First-principles data

Within PBE, H3 K1 Sr1 in P4/nmm is found to have a net moment of 0.00 μB/atom.

Al6 Ce1 Zn3 in P-6m2 was studied in r2SCAN, where its net moment equals 0.09 μB/atom.

Mg1 Mn4 Ni5 in Cmmm was studied in r²SCAN+rVV10, where its net moment equals 0.06 μB/atom.

SrPa2O6 in Cmmm was studied in r2SCAN, where its net moment equals 0.00 μB/atom.

Within r²SCAN+U, F5 Mn1 Rb1 Tl1 in Pmmm is found to have a net moment of 0.00 μB/atom.

Within r²SCAN+rVV10, Cr1 I6 Pb2 in P-1 is found to have a net moment of 0.00 μB/atom.

Ac2 Mg1 S4 in Ama2 was studied in r2SCAN, where its net moment equals 0.00 μB/atom.

Within r2SCAN, I4 In1 K1 in I-4 is found to have a net moment of 0.00 μB/atom.

Within r2SCAN, Li3 N4 Na1 in Pm is found to have a net moment of 0.00 μB/atom.

Fe7O8 in P-1 was studied in r²SCAN+U, where its net moment equals 0.40 μB/atom.

calcite-type FeBO3 in R-3c was studied in r2SCAN, where its net moment equals 0.00 μB/atom.

Cl7 Y1 Zr1 in R3 was studied in r²SCAN+D4, where its net moment equals 0.00 μB/atom.

As2 Cs1 Fe1 Ru1 in P4/nmm was studied in PBE, where its net moment equals 0.00 μB/atom.

Within r²SCAN+rVV10, Br1 Li1 O1 Pb1 in Pnma is found to have a net moment of 0.00 μB/atom.

Within r2SCAN, Si1 Ta1 V2 in Ama2 is found to have a net moment of 0.21 μB/atom.

Within r2SCAN, V5O4(PO4)2 in P1 is found to have a net moment of 0.05 μB/atom.

Within r²SCAN+rVV10, Ca1 Ir2 O4 in R-3m is found to have a net moment of 0.00 μB/atom.

Fe3ScO6 in P-1 was studied in r²SCAN+U, where its net moment equals 0.00 μB/atom.

B4 C2 O12 Y2 in P-1 was studied in r2SCAN, where its net moment equals 0.00 μB/atom.

Al2 O4 Ra1 in I-4 was studied in HSE06, where its net moment equals 0.00 μB/atom.

Cu1 O6 Ru2 in P42/mnm was studied in r2SCAN, where its net moment equals 0.00 μB/atom.

Within r2SCAN, half-Heusler MnPdSb is found to have a net moment of 1.40 μB/atom. When it is measured, the saturation moment per atom is 1.32 μB (C1b).

Within r²SCAN+U, Fe1 K1 O8 Sn3 in Cm is found to have a net moment of 0.00 μB/atom.

Cr2 Pd1 Se4 in Fd-3m was studied in r2SCAN, where its net moment equals 0.72 μB/atom.